With MACE-MPA-0 (machine-learned potential), we obtain for Mn4FeGe (space group #65) (remark: without LO-TO splitting) a highest optical phonon frequency at Γ of 226 cm⁻¹. Calculations on C10H14O4Pt (space group P-1) (at 2 GPa) with rVV10 (remark: without LO-TO splitting) yield a highest optical phonon frequency at Γ of 3133 cm⁻¹. Calculations on VCrFe4 (space group F-43m) with DFT (PBEsol) (remark: doubtful; without LO-TO splitting) yield a highest optical phonon frequency at Γ of 382 cm⁻¹. With DFT (PBEsol), we obtain for cubic perovskite RbUO3 (remark: without LO-TO splitting) a highest optical phonon frequency at Γ of 402 cm⁻¹. With DFT (PBEsol), we obtain for Li2ZnTi3O8 (space group #198) (biaxially strained by +1.6% in the (001) plane) (remark: without LO-TO splitting) a highest optical phonon frequency at Γ of 710 cm⁻¹. With PET-OMat-S (machine-learned potential), we obtain for Ti3Co4Ag (space group #166) (remark: without LO-TO splitting) a highest optical phonon frequency at Γ of 289 cm⁻¹. With PET-OMat-S (machine-learned potential), we obtain for Pb3Cd3S2Te4 (space group #99) (remark: without LO-TO splitting) a highest optical phonon frequency at Γ of 252 cm⁻¹. With DFT (PBEsol), we obtain for Pb4SSe3 (space group #65) (remark: without LO-TO splitting) a highest optical phonon frequency at Γ of 177 cm⁻¹. With PET-OMat-S+D3(BJ) (machine-learned potential), we obtain for TlGeBiI6 (space group #149) (remark: without LO-TO splitting) a highest optical phonon frequency at Γ of 139 cm⁻¹. With CHGNet 0.3.0 (machine-learned potential), we obtain for SrNi4O8 (space group R-3m) (remark: without LO-TO splitting) a highest optical phonon frequency at Γ of 521 cm⁻¹. Calculations on an isolated sheet of plutonium(III) bromide with PET-OMat-S (machine-learned potential) (remark: without LO-TO splitting) yield a highest optical phonon frequency at Γ of 160 cm⁻¹. Calculations on MnFeCo3Ni3 (space group C2/m) with SevenNet-0 (machine-learned potential) (remark: without LO-TO splitting) yield a highest optical phonon frequency at Γ of 263 cm⁻¹. Calculations on Cs2PbClI3 (space group Immm) with PET-OMat-S (machine-learned potential) (remark: without LO-TO splitting) yield a highest optical phonon frequency at Γ of 97 cm⁻¹. Calculations on Ta5Mn4Ni (space group #123) with DFT (PBEsol) (remark: without LO-TO splitting) yield a highest optical phonon frequency at Γ of 288 cm⁻¹. Calculations on BaPt2P (space group I41/amd) with DFT (PBEsol) (remark: without LO-TO splitting) yield a highest optical phonon frequency at Γ of 503 cm⁻¹. With PET-OMat-S (machine-learned potential), we obtain for AlB6P7 (space group #146) (remark: without LO-TO splitting) a highest optical phonon frequency at Γ of 756 cm⁻¹.